HSE03 gives HfZr3N2 (Amm2) a mean density of states in a window of roughly ±0.4 eV centred on EF of 0.380 states/eV per atom.

PBEsol predicts that Pb substituting for In (12-fold site) in Rh5In6 (Immm) (8.33% Pb) has a mean density of states in a window of roughly ±0.4 eV centred on EF of 0.448 states/eV per atom.

r²SCAN gives TaV3Pt4 (Fmm2) a mean density of states in a window of roughly ±0.4 eV centred on EF of 0.891 states/eV per atom and an energy of mixing ΔE_mix (reference states: VPt and TaPt, both in space group Pmma) of 0.454 meV atom⁻¹.

HSE06 predicts that Mn5Si (P-62m) has a mean density of states in a window of roughly ±0.4 eV centred on EF of 0.451 states/eV per atom.

r²SCAN gives Sc3Co8Cu (Cm) a mean density of states in a window of roughly ±0.4 eV centred on EF of 0.829 states/eV per atom, a spin polarization near the Fermi level of -56.61 % and a maximum site-projected spin moment of 1.782 Bohr magnetons.

LAK predicts that Ta6PdRhPt4 (I4/mmm) has a mean density of states in a window of roughly ±0.4 eV centred on EF of 0.554 states/eV per atom.

PBEsol predicts that MoNi7 (Fm-3m) has a mean density of states in a window of roughly ±0.4 eV centred on EF of 1.409 states/eV per atom, a spin polarization near the Fermi level of -17.05 % and a maximum site-projected spin moment of 0.637 Bohr magnetons.

HISS predicts that the neutral point defect Co_Al (8-fold site) in Co2PtNi2Al3 (Cmmm) (32-atom cell) has a mean density of states in a window of roughly ±0.4 eV centred on EF of 0.267 states/eV per atom, a spin polarization near the Fermi level of -6.70 %, a total magnetization of the cell of 16.95 Bohr magnetons and a maximum site-projected spin moment of 2.168 Bohr magnetons.